First-principles data

Pb4S3Se (R-3m) by r2SCAN → calculated largest energy gap near the Fermi level 0.555 eV, calculated highest occupied to lowest unoccupied eigenvalue gap 0.555 eV